According to r²SCAN, ThMn2Ge2 (I4/mmm) has a density of 8.58 g/cm³, an energy above competing phases of -126 meV/atom, a cohesive energy of 4.63 eV/atom and a states at Fermi level of 0.26 per eV per atom.
According to our DFT code (PBEsol), Si: silicon with 1 B added and 2 Si removed, structure 695d42 has an energy from the start of -2.87 eV.
At the r2SCAN+U level, SmNiGe (P4/nmm) shows an energy of the trivalent state above the divalent one of -0.68 eV per ion and a shrinkage in volume from the divalent to the trivalent state of 8.3 %.
At the HSE06 level, TlAcOF2 (P4/nmm) shows a calculated least direct gap of 3.47 eV.
According to GGA-PBEsol, ScNbRh2As2 (P2_1/m) has a formation energy of -0.94 eV per atom.
At the VASP (PBEsol with hybrid band edges) level, ZnTe:P,Cl ([P] = 10^16.9 cm⁻³, [Cl] = 10^17 cm⁻³) grown at 400 °C with anion share 0.3 shows a log10 of the holes per cm³ of 12.06 and a log10 of the compensating charge per cm³ of 17.
According to r²SCAN, DyBeSi (P6_3/mmc) has a formation energy of -0.71 eV per atom.
According to r2SCAN+rVV10, Cs2CaTe2 (P-3m1) has a density of 4.27 g/cm³, an energy above competing phases of 211 meV/atom and a cohesive energy of 3.08 eV/atom.
At the GGA-PBE level, the (221) surface of La3Sn (Pm-3m) shows a work function of 2.71 eV.
At the r²SCAN level, TlPbLaF6 (Cmcm) shows a density of 6.80 g/cm³, an energy above competing phases of 36 meV/atom and a cohesive energy of 4.81 eV/atom.
At the HSE (33% exact exchange) defect energies in mass action level, GaP grown in a hydrogen ambient (10^−2 bar, 700 °C, anion share 0.55) with Zn at a doping level of 10^17.1 cm⁻³ and given a post-growth anneal at 500 °C (remark: in holes, at the solubility limit) shows a log10 of the doping limit per cm³ of 18.57.
According to r2SCAN+rVV10, TaAs (I4_1md) has a magnetic moment of 0.00 μB per atom.
According to our DFT code (PBE), the Zn/InP(110) interface with an interlayer of 3 atomic layers of MgS has an electron barrier of 0.793 eV, a log10 of the density of mid-gap states of 12.16 per eV and cm² and a work of separation of 0.748 J/m².
According to r²SCAN, a (111) slab of CaAuSn (F-43m) has a surface energy of 0.79 J/m².
According to NEVPT2, Na3GaF6 (P2_1/c) has an energy of Cr³⁺'s ⁴T2 band of 2.06 eV and an energy of Cr³⁺'s ⁴T1(F) band of 3.10 eV.
According to r2SCAN+rVV10, averaged at 300 K, LiTl2InCl6 (I4/m) has a mean hole mass of 2.37 mₑ.
At the r2SCAN+rVV10 level, Na2B3N3S (P321) shows a density of 2.00 g/cm³, an energy above competing phases of 75 meV/atom and a cohesive energy of 5.58 eV/atom.
According to r2SCAN+rVV10, the (111) surface of Pt3In8 (Pm-3m) has a surface energy of 0.99 J/m².
At the DFT code (PBE) level, the +1% strained Pd3Rh/Rh/Ir(111) surface at 250 °C shows a d-band centre of -2.19 eV, a lowest exchange energy with the second layer of 0.48 eV, a CO adsorption energy of -1.94 eV, a M-CO stretch of atop CO of 497 cm⁻¹ and a C-O stretch of atop CO of 2020 cm⁻¹.
According to GGA-PBE, the H3C–Si(O)(O)–O–Si(O)(O)–OH surface dimer at +0.5% strain has a strain and crowding energy of 0.63 eV per dimer and an ionisation energy of 4.20 eV.
According to HSE06, with the vacuum from r2SCAN+rVV10, a (010) slab of CuAlS2 (Pmc2_1) (against: water) has an ionisation energy by HSE06 of 5.81 eV and an electron affinity by HSE06 of 2.70 eV.
At the r²SCAN level, BeGa2O4 (I-42d) shows a formation energy of -2.30 eV per atom.
At the GGA-PBE level, K3SrAlO4 (C2) shows a formation energy of -1.98 eV per atom.
According to our DFT code (r2SCAN), InP, doped with 10^16.3 cm⁻³ Mg, grown at 750 °C with anion share 1 has a log10 of the holes per cm³ of 16.29, a log10 of the compensating charge per cm³ of 13.93 and a supersaturation of -0.219 eV.
According to r2SCAN+rVV10, a (11-20) slab of LiNiN (P-6m2) (non-spin-polarized) has a work function of 5.39 eV.
At the an optimally tuned hybrid (PBE-based, with a spin-orbit correction) level, ilmenite-type TlSbO3 (R-3) shows a calculated excess of the least direct gap over the band gap, by the optimally tuned hybrid of 0.30 eV.
At the GGA-PBE level, the (11-20) surface of BaSn2 (P-3m1) shows a surface energy of 0.49 J/m².
According to r2SCAN+rVV10, SrAuSb (P6_3/mmc) has a density of 8.12 g/cm³, an energy above competing phases of -133 meV/atom, a cohesive energy of 3.85 eV/atom and a states at Fermi level of 0.03 per eV per atom.
At the r²SCAN level, RaPdAs (P2_13) shows a density of 8.27 g/cm³, an energy above competing phases of -52 meV/atom, a cohesive energy of 3.77 eV/atom and a states at Fermi level of 0.27 per eV per atom.
According to r2SCAN+rVV10, VIr (Pmma) has a cohesive energy of 6.80 eV/atom.
At the r2SCAN+rVV10 level, a (101) slab of CuTcO4 (I-4) (remark: may be polar) shows a surface energy of 0.40 J/m².
According to r2SCAN+rVV10, a (111) slab of antiperovskite Ni3CdN (non-spin-polarized) has a surface energy of 1.99 J/m².